Computed values

When the point defect O(Si) in Si (N↑ − N↓ equivalent to 1 μB at q = +1 and 0 μB at q = 0) is calculated with HSE06 (remark: it has rearranged away from the named sites; a lower electronic state was found; one vibration describes it poorly; such barriers missed their lab check, and real ones can be far lower), the classical capture barrier from the configuration-coordinate curves (hole capture at charge 0) is 0.11 eV.
We ran r²SCAN on a Zn atom (bonded to 3 O; to 4 O without the defect; 3.26 Å from the defect) at an O vacancy (charge +2; the missing O was bonded to 3 Zn; nearest metals Zn at 1.8 Å, Zn at 1.9 Å, Ga at 3.0 Å, Ga at 3.1 Å and Ga at 3.2 Å) in non-crystalline Ga-Zn oxide of metal composition Ga:Zn = 1:2 (remark: such values missed their lab check; a learned potential made the glass; includes a lasting rearrangement of the glass) and found that its quadrupole coupling C_Q of ⁶⁷Zn is 53.0 MHz and its field-gradient asymmetry η is 0.13.
We ran RPBE on diffusion of the interstitial N in bulk tetragonal WSi2 (remark: the same calculation in r2SCAN missed its lab check) and found that its migration barrier is 0.81 eV.
We ran LC-ωPBE-D3(BJ)/SMD//B3LYP-D4 with no outer waters and a literature proton hydration energy on the reaction [Sn(C2H7O7P2)(H2O)4]⁺ ⇌ [Sn(C2H6O7P2)(H2O)3] + H2O + H⁺ in aqueous solution (ligand, in any protonation state: 1-hydroxyethane-1,1-diphosphonate) (remark: the same calculation in ωB97M-V/SMD missed its lab check; the method's mean absolute error on like measurements is 4.1 log units) and found that its pKa at 25 °C is -4.3.
We ran r²SCAN on W diffusion along the Σ5 (001) twist grain boundary in bcc Mo (remark: this method missed its lab check) and found that its migration barrier of the pair of substitutional W and a vacancy on Mo sites (along [310]) is 1.12 eV, its migration barrier of the pair of substitutional W and a vacancy on Mo sites (along [-130]) is 1.12 eV, its migration barrier of the W interstitial or interstitialcy (along [310]) is 1.43 eV and its migration barrier of the W interstitial or interstitialcy (along [-130]) is 1.43 eV.
When the (v(N) + Li(Al)) complex in AlN (charge -2, spin 1/2, about Cs symmetry, nucleus: Al with 3 N at 1.92 to 1.96 Å, 2.99 Å from the atom with the most spin, mean of 2 alike) is calculated with PBEsol on HSE06 geometries (remark: the sign means little, as η is near 1), the quadrupole coupling eQVzz/h of ²⁷Al is -4.38 MHz.
We ran binary-encounter-Bethe (BEB) theory on G0W0 levels//ωB97X-D3(BJ) on gaseous GaI (name: gallium monoiodide) (remark: not checked against measurements) and found that its electron energy at the peak of the ionization cross section is 53 eV.
We ran r²SCAN on antipolar orthorhombic Pbca Hf0.25Zr0.75O2 with a magnesium cation fraction of 6.25% and a compensating oxygen-vacancy concentration of 3.12% of O sites (zero pressure, one Zr23Hf7Mg2O62 SQS) (remark: not checked against measurements) and found that its shortest edge of the pseudocubic cell is 5.040 Å, its middle edge of the pseudocubic cell is 5.113 Å and its longest edge of the pseudocubic cell is 5.221 Å.
When the point defect Pd(C) in C (Fd-3m) (N↑ − N↓ equivalent to 3 μB at q = -1 and 2 μB at q = -2) is calculated with HISS (remark: this method missed its lab check), the transition level above valence band (-1/-2) is 5.60 eV and the transition level below conduction band (-1/-2) is 0.42 eV.
When a Zn atom (bonded to 5 O; 3.28 Å from the defect) at an O vacancy with one H 2.3 Å away (charge -1; as H on metal; the missing O was bonded to 1 In and 4 Zn; the metals nearest to the vacant site are Zn at 1.5 Å, Zn at 1.7 Å, Zn at 2.0 Å, Zn at 2.4 Å and In at 2.4 Å) in amorphous In-Zn oxide (In:Zn = 1:5) is calculated with LAK on r2SCAN geometries (remark: such values missed their lab check; a learned potential made the glass; it may ionize in a larger cell; metals trap two of the electrons, and in HSE06 such forms are almost never as stable as charge +1), the quadrupole coupling C_Q of ⁶⁷Zn is 17.6 MHz.
When a single In adatom on bare monoclinic ZrO2(-111) is calculated with GGA-PBEsol (remark: the same calculation in r2SCAN+rVV10 missed its lab check on barriers), the hopping diffusion barrier in the easiest direction is 0.380 eV and the hopping diffusion barrier in the second easiest direction is 0.477 eV.
We ran HISS on an oxygen vacancy with H added, close to the interface between Al2O3 and In-terminated InP(001) (0.1 Å into the amorphous Al2O3 from interface 1, the upper cation-terminated (001) face of InP against Al2O3) (remark: one site in one model; includes a wider rearrangement of the stack; the passivant doesn't stay bonded at the defect; a nearby site is lower; a lower state of another sort isn't counted; not checked against measurements) and found that its passivation reaction energy (negative if exothermic) exchanging atoms with H2 molecules (Fermi level at mid-gap of InP) is -1.37 eV.
We ran PBEsol on rescaled r2SCAN geometries on N trapped at a vacancy of C in Ta2AlC (P63/mmc) (remark: not checked against measurements) and found that its log10 of the vacancies per host atom needed to trap half of the N (100 °C) is -18.9, its log10 of the vacancies per host atom needed to trap half of the N (400 °C) is -10.8 and its log10 of the vacancies per host atom needed to trap half of the N (800 °C) is -7.0.
When the (P(Si) + B(Si)) complex in α-quartz SiO2 (M_tot = 0 μ_B at q = 0, M_tot = 1 μ_B at q = -1, metastable state at q = 0) is calculated with HISS (remark: one charge is never the lowest (negative U); this method missed its lab check), the transition level above valence band (0/-1) is 8.41 eV and the transition level below conduction band (0/-1) is 0.57 eV.
When the point defect F(i) in CoSi2 (Fm-3m) (F2 partial pressure of 1 bar, provided no compound precipitates) is calculated with RPBE on rescaled r2SCAN geometries (remark: not checked against measurements; beyond the dilute limit, so only a formal value), the log10 of the solubility in F atoms per host atom (100 °C) is 0.4, the log10 of the solubility in F atoms per host atom (400 °C) is -1.1 and the log10 of the solubility in F atoms per host atom (800 °C) is -1.7.
When perovskite-phase SrHfO3 with 2 indium substituted for hafnium and 1 oxygen vacancy for every 8 formula units (0 K clamped monodomain response, lowest-energy atomic arrangement found, zero-stress geometry in Pm, axes a_pc ≤ b_pc ≤ c_pc) is calculated with GGA-PBEsol (remark: the same calculation in r2SCAN+rVV10 missed its lab check), the lowest principal static permittivity is 22.5, the middle principal static permittivity is 25.6 and the highest principal static permittivity is 28.1.